First-principles data

Formula	System	Theory	Remark	Arrhenius activation energy of the reaction from the adsorbed state at 250 °C [eV]	Decadic logarithm of the rate coefficient in s⁻¹ for reaction out of the adsorbed state at 250 °C	log10 of the back-reaction rate constant in s⁻¹ at 250 °C	Arrhenius activation energy of the gaseous product's desorption step, 250 °C [eV]	log10 k_des (k_des in s⁻¹) for the gaseous product at 250 °C	Decadic logarithm of the reaction probability per incident molecule at 250 °C
a-SiO₂ (4.1 OH/nm²)	reaction O-H* + Ru(EtCp)(dmpd) → O-Ru(EtCp)* + Hdmpd (Ru(EtCp)(dmpd) = (2,4-dimethylpentadienyl)(ethylcyclopentadienyl)ruthenium) at a full inhibitor layer of acetic acid (bound by AcOH + OH* → C2H3O2* + H2O; 3.4 per nm²), less one molecule per cell,, 1.45 nm² cell, gas at 10 Pa	transition-state theory on HSE06-D3(BJ)//r2SCAN+rVV10	not checked against measurements; one patch of a glass that a learned potential made; the slab has a lower form; with estimated vibrations	1.51	-1.0	4.5	1.14	8.7	-12.7